Calculated properties

According to r2SCAN + transition-state theory, interstitial O in amorphous InGaZnO4 (cooled at 270 K/ps) (mean over sites) (remark: a learned potential made the glass; not checked against measurements; it may sooner change its charge at most sites; a lower hop is often missed) has a log10 of the lowest-barrier hop's rate per second (charge 0, the O-O bond passes to another pair of O, at 100 °C) of -0.2, a log10 of the lowest-barrier hop's rate per second (charge 0, the O-O bond passes to another pair of O, at 250 °C) of 3.6 and a log10 of the lowest-barrier hop's rate per second (charge 0, the O-O bond passes to another pair of O, at 400 °C) of 5.7.